At the LDA on r2SCAN+rVV10 geometries level, a T-phase (P42/nmc) Hf0.5Zr0.5O2 (101) film with 8 layers of metal ions and vacuum on both sides (indexed on a 3.6 × 3.6 × 5.2 Å cell, Hf and Zr in alternate planes, with 4 × (O replaced by 2 F) on each face per 45 Å² cell) (remark: not checked against measurements; it may have no barrier to the lower form; only metastable) shows a surface energy σ (mean of both faces, relative to the crystal and free HF and H2O at 0 K) of -1.07 J m-2, an E_rel w.r.t. bulk monoclinic P21/c, HF(g) and H2O(g) at 0 K of -104.2 meV per cation and a vacuum-level difference ΔE_vac between the two sides (absolute value) of 0.08 eV.

At the LDA on r2SCAN+rVV10 geometries level, an isolated slab with 6 metal-atom layers built from bulk antipolar Pbca ZrO2 in the (001) orientation (indexed on a 10.1 × 5.3 × 5.1 Å cell, at +1.5% biaxial strain, bare) (remark: not checked against measurements; it may have no barrier to the lower form; only metastable) shows a surface energy σ (mean of both faces, relative to the equally strained crystal) of 1.83 J m-2, an E − E_bulk(monoclinic P21/c, unstrained) of 593.6 meV per cation and a vacuum-level difference ΔE_vac between the two sides (absolute value) of 0.00 eV.

At the HSE06 on r2SCAN+rVV10 geometries level, a free-standing (110) film of 8 cation layers cut from polar orthorhombic (Pca21) HfO2 (polar axis c, at +3% biaxial strain, bare) (remark: not checked against measurements; it may have no barrier to the lower form; only metastable) shows a surface energy σ (mean of both faces, relative to the equally strained crystal) of 1.51 J m-2, an E − E_bulk(monoclinic P21/c, unstrained) of 600.2 meV per cation and a vacuum-level difference ΔE_vac between the two sides (absolute value) of 0.00 eV.

At the r2SCAN on r2SCAN+rVV10 geometries level, a free-standing 6-cation-layer film of hexagonal P-3m1 La2O3 with (01-11) faces (indexed on a 3.9 × 3.9 × 6.1 Å cell, 2×1 cell, with 3 × (O replaced by 2 F) on each face per 55 Å² cell) (remark: not checked against measurements) shows a surface energy σ (mean of both faces, relative to the crystal and free HF and H2O at 0 K) of -1.74 J m-2, an energy relative to the bulk hexagonal (P-3m1) phase and free HF and H2O at 0 K of -495.6 meV per cation, a total-energy change per oxygen atom of the bare film replaced by 2 F, with uptake of HF and release of H2O (exothermic if negative) of -2.838 eV and a vacuum-level difference ΔE_vac between the two sides (absolute value) of 0.00 eV.